Calculated properties

Calculations on Mo_{i} in ceria (CeO2) with DD-RSH-CAM yield a charge-state transition level (6+/4+) referenced to the VBM of 1.65 eV, a charge-state transition level (6+/4+) under the CBM of 3.30 eV, a charge-state transition level (4+/3+) referenced to the VBM of 2.38 eV, a charge-state transition level (4+/3+) under the CBM of 2.57 eV, a charge-state transition level (3+/2+) referenced to the VBM of 2.42 eV and a charge-state transition level (3+/2+) under the CBM of 2.53 eV. With r²SCAN, we obtain for a nearest-neighbor V_{S}–Ag_{Zn} pair in zinc-blende ZnS a charge-state transition level (1+/1-) referenced to the VBM of 1.02 eV. With r²SCAN, we obtain for the (111) surface of Cd2SiO4 (Fddd) (ending in Cd over O) a surface energy σ of 0.8 J m⁻². Calculations on the (111) facet of tau-boride Ni20AlB14 (B termination above 3 Ni) with r²SCAN yield a scalar surface stress ½ Tr f (positive if tensile) of 3.4 N/m. With r²SCAN, we obtain for a disordered solid solution of Cu2ZnSi0.5Ge0.5S4 (#31) a V/N of 18 Å³/atom. Calculations on a dilute Si dopant in Y3Rh (#62) with r²SCAN (remark: it replaces Rh) yield a solution energy E_sol at solute saturation of 0.36 eV and a misfit volume ΔV of 5.5 Å³ per solute atom. With r2SCAN+rVV10, we obtain for the (100) facet of K2ReOCl5 (#62) (half a plane of O2Cl2 termination above Re, 2 Cl, 2 K, Cl, 2 Cl, Cl, 2 K, 2 Cl, Re and O2Cl2) a surface energy σ of 0.2 J m⁻². With r2SCAN+rVV10 with HSE06 band edges, we obtain for V_{N} in C20H14N2O8 (#2) (remark: further charges may be stable) a no. of unpaired e⁻ (charge 0) of 1. Calculations on Va_{O} in ScVO2(SeO3)2 (#14) (Wyckoff position 4e at (0.5, 0.57, 0.97)) with HSE06 yield a charge-state transition level (2+/1+) referenced to the VBM of 1.56 eV, a charge-state transition level (2+/1+) under the CBM of 2.40 eV, a charge-state transition level (1+/0) referenced to the VBM of 2.40 eV, a charge-state transition level (1+/0) under the CBM of 1.56 eV, a charge-state transition level (0/1-) referenced to the VBM of 2.78 eV and a charge-state transition level (0/1-) under the CBM of 1.18 eV. With HSE06, we obtain for C_{P} in Sr3Al2P4 (#15) (8f site at (0.16, 0.08, 0.58)) a charge-state transition level (0/1-) referenced to the VBM of 0.50 eV and a charge-state transition level (0/1-) under the CBM of 1.47 eV. Calculations on Ti on In's site next to a vacancy of In in bixbyite In2O3 (Ia-3) with PBE0 yield an association energy for (Ti_{In}-V_{In})²⁻ from Ti_{In}¹⁺ + V_{In}³⁻ (> 0 is attractive) of 1.56 eV. Calculations on H_{i} in BiScS3 (#11) with DD-RSH-CAM yield a charge-state transition level (1+/1-) referenced to the VBM of 1.71 eV and a charge-state transition level (1+/1-) under the CBM of 0.31 eV. With r2SCAN+rVV10, we obtain for the (010) facet of C5H10N7NaO2 (#2) (H (out of CH) termination above CN, H, half a plane of N, C, CH, H, N, H, C, C (out of CH) and H) a surface energy σ of 0.3 J m⁻². Calculations on the (01-12) facet of CaMnF6 (#148) (F termination above 2 F, from the bulk band edges) with r2SCAN+U yield a CBM depth below vacuum of 5.9 eV. With r2SCAN with HSE06 band edges, we obtain for F on Se's site in Ta2Pt3Se8 (Pbam) (site 4h at 0.07 0.37 0.5) a no. of unpaired e⁻ (charge +1) of 0.00, a no. of unpaired e⁻ (charge 0) of 1 and a no. of unpaired e⁻ (charge -1) of 0.00. With r2SCAN with HSE06 band edges, we obtain for V_{Ag} in KAgO (#139) (in the growth regime where the defect forms most readily) a charge-state +1 formation energy (EF at the VB maximum) of 1.10 eV, a charge-state 0 formation energy (EF at the VB maximum) of 1.31 eV and a charge-state -1 formation energy (EF at the VB maximum) of 2.70 eV.